First-principles data

r²SCAN gives CdHgSiSe<sub>4</sub> in No. 82 an electronic permittivity by r2SCAN of 7.49.
r²SCAN+rVV10 gives SnPb<sub>3</sub>BaS<sub>5</sub> in No. 160 a density of 6.36 g/cm³, an energy above competing phases of 61 meV/atom and a cohesive energy of 3.99 eV/atom.
r²SCAN gives Tc<sub>2</sub>TiSi<sub>6</sub> in No. 139 a volume of 13 Å³/atom.
r²SCAN+rVV10 predicts that Ba<sub>2</sub>H<sub>2</sub>ICl in No. 99 has a hydrostatic piezoelectric coefficient of 14.3 pC/N, a least principal strain coefficient in a field along the polar axis of -2.8 pC/N, a largest piezoelectric shear coefficient of 18.4 pC/N and a largest coupling of a shear thickness vibration of 3.6 %.
r²SCAN, for the best-conducting or the mean polarisation predicts that AgO (argentic oxide) in No. 127 has an energy of the lowest plasmon for the best-conducting or the mean polarisation of 1.77 eV.
PBE predicts that Be<sub>12</sub>Au in No. 139 has a volume of 9 Å³/atom.
r²SCAN gives Al<sub>2</sub>NiLi in No. 166 a magnetic moment of 0.0 μB/atom.
HSE06 gives BaBr<sub>2</sub>F in No. 12 a calculated band gap of 3.2 eV.